Q: What does PET-OMat-S (machine-learned potential) give for TiWCoAl6 (P2)?
A: The lowest ω_opt(Γ) (< 0 if imaginary) is -85.65 cm^-1.

Task: estimate the PET-MAD-S 1.6 (machine-learned potential) result for Y2ScInN4 (Pmmm).
Answer: lowest ω_opt(Γ) (< 0 if imaginary) 83.36 cm^-1

Task: estimate the PET-OMAD-S (machine-learned potential) result for In2AlN2P (P3m1).
Answer: lowest ω_opt(Γ) (< 0 if imaginary) 32.90 cm^-1

Q: What does SevenNet-l3i5 (machine-learned potential) give for Sc3RhCo2Ge3 (Amm2)?
A: The lowest ω_opt(Γ) (< 0 if imaginary) is 76.13 cm^-1.